Calculated properties

LiCaAs(0 0 1) in No. 62, 15.7 Å thick layer / HSE06 / computed Eg^dir: 1.252 eV